compound, system, functional, remark, result
bare Ru(0001) surface, "reaction [CHO2]* + Ru(tmm)(CO)3 → [CHO2]Ru(tmm)(CO)2* + CO (Ru(tmm)(CO)3 = tricarbonyl(trimethylenemethane)ruthenium) at a full inhibitor layer of HCOOH (bound by HCOOH → CHO2* + ½ H2; 7.6 per nm²), 1.57 nm² supercell", rev-vdW-DF2//r2SCAN+rVV10, not checked against measurements, "ΔE_rxn (separated reactants → adsorbed products) 1.15 eV; reaction energy to the fully separated products, referenced to the separated reactants 1.33 eV"
Σ53 (6-41)[11-2] symmetric tilt grain boundary in CsCl-type IrAl, -, PBEsol + Landauer transport, the same calculation in r2SCAN missed its lab check on pure metals' clean boundaries; may not be converged, AR 7.25 fΩ m²; average probability of electron reflection 70.3 %; Landauer conductance divided by cross-sectional area 0.09705 ×10¹⁵ S/m²
gaseous AlHBr, name: bromohydridoaluminium, ωB97M-V without VV10//ωB97X-D3(BJ), not checked against measurements, static electronic polarizability (αxx + αyy + αzz)/3 8.82 Å^3
"H-covered Si0.5Ge0.5(100) surface (2×1, 1 H on each dimer atom)", "etch step (*Ge)(*GeH)(*Si)SiF + HF(g) + H2O(g) → (*Ge)(*GeH)SiF2 + *SiH + H2O(g) (HF breaking the Si-Si back bond, with H2O as the proton's relay), 1.22 nm² surface cell, reaction at Si breaking its 2.36 Å bond, initial-state bond distances 1.61 Å (F), 2.36 Å (Si), 2.40 Å (Ge) and 2.46 Å (Ge)", transition-state theory on HSE06-D3(BJ)//r2SCAN+rVV10, r2SCAN+rVV10 missed its lab check on barriers; one random arrangement of the alloy, log10 of the rate constant in s⁻¹ for reaction from the adsorbed state at 25 °C -9.4; log10 of the rate constant in s⁻¹ for reaction from the adsorbed state at 250 °C -0.7; log10 of the rate constant in s⁻¹ for reaction from the adsorbed state at 600 °C 3.9
unsupported (011) nanosheet comprising 8 cationic layers of orthorhombic Pca21-ZrO2, "c as the polar axis, 3 surface oxygen exchanged one-for-one for NH on each side per 38 Å² cell", HSE06 on r2SCAN+rVV10 geometries, not checked against measurements; includes the effect of the field from its faces' net charge; it may have no barrier to the lower form; only metastable, "slab excess energy over the bulk crystal and isolated NH3 and H2O at 0 K, divided by the combined area of both faces 2.771 J m⁻²; energy with respect to the bulk monoclinic (P21/c) phase and isolated NH3 and H2O molecules at 0 K 880.6 meV per cation"
amorphous InGaZnO4, "In atom (bonded to 5 O; 3.96 Å from the defect) at an O vacancy (charge 0; the missing O was bonded to 2 In, 1 Ga and 1 Zn; nearest metals In at 2.1 Å, Zn at 2.2 Å, In at 2.3 Å, Ga at 2.4 Å and Zn at 3.3 Å)", r²SCAN, "such values missed their lab check, which had only other elements; a learned potential made the glass", C_Q (e²qQ/h) of ¹¹⁵In -185 MHz; quadrupole asymmetry parameter η 0.88
gaseous YBr2(NH2)⁻, "doublet, anion of: amidodibromoyttrium", ωB97X-D3(BJ), -, zero point energy (ZPE) 0.669 eV; harmonic wavenumber of the lowest-frequency vibration 45 cm⁻¹; highest harmonic vibrational frequency 3632 cm⁻¹
H_i in a-In-Ga-Zn-O (In:Ga:Zn = 4:2:3), "number of atoms: 168, sample index: 2", r²SCAN, a learned potential made the glass; not checked against measurements; the RPA puts such levels lower in energy, "(+1/-1) transition level below the conduction band minimum (most stable site for each charge state, hydride only for charge -1) -1.09 eV"